Simulation summary

We ran DFT (r2SCAN) on Pr2ThPt2 (R-3) and found that its formation energy from the elements is -1.01 eV/atom.

We ran DFT (r2SCAN) on orthorhombic Dy₂S₃ (dysprosium sesquisulfide) (Pnma) and found that its formation energy from the elements is -2.40 eV/atom.

We ran DFT (PBE) on Heusler LaAu₂In (Fm3̄m) and found that its formation energy from the elements is -0.71 eV/atom.

We ran r2SCAN+rVV10 on cubic BaSrPt (F4̄3m) and found that its formation energy from the elements is -0.64 eV/atom.